First-principles data

compound, case, functional, remark, shortest bond length N-C [Å], longest bond length N-C [Å], bond length N-Hf [Å], height above the adsorbate-free surface's top heavy atom [Å]
clean (110) surface of tantalum, "N atom (in C6H18HfN3; bonded to 2 C and Hf) of the adsorbed product of the step Hf(NMe2)4 → Hf(NMe2)3* + NMe2*, coverage 0.81 × 10¹⁴ cm⁻²", r2SCAN+rVV10, the product may have lower forms, 1.44, 1.45, 2.03, 4.0